First-principles data

DFT-r2SCAN gives the inverse spinel CdIn2S4(101) surface [Imma, orthorhombic] (remark: may be polar) an E_surf of 0.74 J/m^2. DFT-r2SCAN gives the (100) facet of scandium sulfide Sc3S4 [I4/mmm, tetragonal] an E_surf of 0.52 J/m^2.